Within r²SCAN, Zr2As2TeSe (Imm2) is found to have a DOS at the Fermi level (SOC included) of 0.06 per eV per atom.